Computed values

At the MACE-MPA-0 (machine-learned potential) level, LiC [No. 225] shows an energy relative to the Immm phase of 1887 meV/atom.
At the rSCAN level, Ag<sub>8</sub>S [No. 216] (remark: doubtful: it includes the strain energy of another functional's geometry) shows an energy relative to the Immm phase of 107.1 meV/atom.